- AlAsSnSe [P3m1]: PBEsol+D3(BJ) (remark: doubtful: it relaxed to a cell whose proportions differ from the given one's by over 8%) lowest q = 0 optical phonon frequency ν_opt (minus sign if imaginary) 53.05 cm-1
- SnSe2O6 [P21/c], +2.4% biaxial strain in the (100) plane, other dimensions held: DFT (LDA) E(ε) − E(0) 5.248 meV/atom, average in-plane stress (tensile positive) 2.368 GPa
- AgCd2InS4 [I-42m], -4.5% biaxial strain in the (001) plane: DFT (r2SCAN) lowest q = 0 optical phonon frequency ν_opt (minus sign if imaginary) 36.93 cm-1
- CsLi2Br3 [P-4m2]: DFT (r2SCAN) cell volume per atom 30.0 Å^3/atom